Calculated properties

Compound & Symmetry & Case & Functional & Substitution energy [eV] \\
\hline
Sb2AsS2 & C2/m, #12 & Na_Sb defect (5-fold site), on 1 of 12 sublattice sites & HSE06+D3(BJ) & -0.4 \\
MgScNiCu & F-43m, #216 & Hf_Sc defect, on 1 of 8 sublattice sites & r²SCAN+rVV10 & 0.0 \\
Ti3Sn & Pm-3m, #221 & Lu_Sn defect, on 1 of 8 sublattice sites & PBEsol & 2.2 \\
K2ZnGe2O6 & C2221 & Hg substituting for Zn, 1 in 4 & PBEsol & 2.7 \\